First-principles data

Ti2NbTe6 (C2/m, no. 12) by hybrid DFT (HSE06) → DOS within ~0.2 eV of EF 0.447 states/eV per atom
Ga3Co4Mn (Pmmm, no. 47), ε_biax = +2.4% in the (100) plane by DFT-PBEsol → DOS within ~0.2 eV of EF 0.536 states/eV per atom, spin polarisation of the electronic states near the Fermi level 44.18 %, maximum spin magnetic moment on a single atom 2.812 μ_B, mean biaxial stress (tension positive) 5.072 GPa